1. IrPS3Se (C2/m), freestanding sheet, 1-layer-thick film: rVV10 ionization potential 5.8 eV
2. NbCuTe2(010) surface (P21/m), slab thickness = 5.7 Å: PBEsol ionization potential 4.5 eV
3. Na2ScO6I(11-20) surface (R-3), slab thickness = 8.2 Å: HISS ionization potential 7.8 eV
4. Tl2ZnF4 (I4/mmm), (001) surface, 13.8 Å film: HSE06 ionization potential 6.8 eV